Computed values

GAM gives triclinic Hf₂Cl₄IBr₃ (P1, No. 1) (remark: doubtful: it includes the strain energy of another functional's geometry) an energy of mixing from HfCl2Br2 and HfCl2I2 in the P2/c structure of 0.664 meV/atom. DFT (LDA) gives triclinic Hf₂Cl₄I₃Br (P1, No. 1) (remark: doubtful: it includes the strain energy of another functional's geometry) an energy of mixing from HfCl2Br2 and HfCl2I2 in the P2/c structure of 1.330 meV/atom.